DFT results

PBE gives rhombohedral PdIrRu2Si8 (space group R3m) (under 6 GPa pressure) a calculated electronic band gap of 0.00 eV.